AgNO₃ (space group P2₁2₁2₁); HSE06+D3; net magnetization 0.0 μ_B/atom